First-principles data

PBEsol+DMFT gives Co3PdNi2 in P-6m2 a largest lasting magnetic moment of any d shell in the paramagnetic regime of 1.270 Bohr magnetons, a largest instantaneous d-shell moment m_inst of 1.770 Bohr magnetons and a quasiparticle mass renormalization of 2.867.
r2SCAN gives a neutral Zn vacancy in Cu3Zn in C2/m (32-atom cell, Zn-rich) (remark: doubtful) a defect formation enthalpy ΔH_f of 1.47 eV.
PET-OMat-S (machine-learned potential) predicts that the (100) surface of SrAg5Se4 in Immm (4.2 Å film) has a specific surface energy of 0.22 J m-2.
LDA predicts that the (11-20) surface of RbZnP in P63/mmc (4.1 Å film) has an electron affinity of 1.76 eV.
r2SCAN predicts that the (100) face of AuCsH3 in I4/mmm, No. 139 (6.2 Å film) has an electron affinity of 1.64 eV.
BLYP predicts that neutral Ti on the Zn site (TiZn) in Zn2TiMg in P4/mmm, No. 123 (32-atom cell) has a DOS near E_F (about ±0.4 eV) of 0.702 states/eV per atom.
r2SCAN gives ZrBrCl in R3m, No. 160 a hole effective mass (harmonic mean over directions) of 0.664 m_e.
r2SCAN predicts that a neutral Ti vacancy (VTi) (site 3 of 3) in Ti5ZrC6 in P-3m1, No. 164 (48-atom cell) (remark: doubtful: the cell's symmetry or starting geometry may have kept it from a lower structure) has a mean radial shift ⟨Δr⟩ of the defect's first neighbours (negative if inward) of 0.066 Å and a largest displacement magnitude among host-lattice atoms of 0.066 Å.
PBEsol gives the neutral O interstitial (O_i) in MnLiKCl6 in P312, No. 149 (27-atom cell) a total spin magnetic moment of the cell of 11 Bohr magnetons and a maximum local spin moment of 2.756 Bohr magnetons.
r2SCAN gives a Ge substitutional on Si (GeSi) in Pt3Li4Si in R32, No. 155 (1 in 4) a DOS near E_F (about ±0.4 eV) of 0.243 states/eV per atom.
PBEsol predicts that the (010) face of V2TiC in Cmcm, No. 63 (8.6 Å film) has a work function Φ of 3.98 eV.
PBEsol gives a Fe substitutional on Si (FeSi) in HgAg2SiS3Se in Cm, No. 8 (1 in 4) (remark: doubtful: the moment doesn't fit the electron count, so bands are partly filled on this k-mesh) a total spin magnetic moment of the cell of 3.334 Bohr magnetons and a maximum local spin moment of 2.664 Bohr magnetons.